Computed values

| Formula | Case | Theory | Remark | Binding energy Eb of the carbon 1s level with respect to the vacuum level of the surface without adsorbates (calibrated to one measured line) [eV] |
|---|---|---|---|---|
| β-Si3N4(0001) (6.0 NH2/nm², 6.0 NH/nm²) | C atom (bonded to H and 2 C; one of 3 alike) of intact adsorbed MgCp2, coverage = 0.67/nm2 | HSE06 ΔSCF on r²SCAN+rVV10 geometries | its lab check passed, but had no case like this; partly dissociated, with a bond stretched by over 18% | 287.56 |